crystal & space group & theory & heat of formation [eV atom⁻¹] \\
\hline
Ba$_{3}$CaGeN$_{4}$ & P2$_{1}$/c & DFT-r2SCAN & -0.74 \\
AuIrO4 & P42/m & DFT-r2SCAN & -0.41 \\